Calculated properties

2H-PbI2 (space group P-3m1) / HSE06 hybrid DFT / theoretical band gap 2.93 eV; vs expt.: band gap = 2.55 eV (2H, series limit of Wannier exciton lines, optical absorption)
coldwellite (Ag2Pd3S) / HSE06 hybrid DFT / theoretical band gap 0.00 eV; vs expt.: Ag2Pd3S (phase not stated): band gap = 0 eV (a metal, no gap)
TaS2Br2 (space group #2) / r2SCAN+rVV10 / theoretical band gap 1.68 eV
ZnIr2B2 (space group #139) / DFT (PBE) / theoretical band gap 0.00 eV
CuHfLi2 (space group #129) / r2SCAN meta-GGA / theoretical band gap 0.00 eV
Na2HfCl6 (sodium hexachlorohafnate) (space group #12) / HSE06 hybrid DFT / theoretical band gap 1.55 eV
Sc2CBr2 (space group #166) / HSE06 hybrid DFT / theoretical band gap 1.50 eV
Ce(HPO3)2 (space group P-3m1) / HSE06 hybrid DFT / theoretical band gap 3.24 eV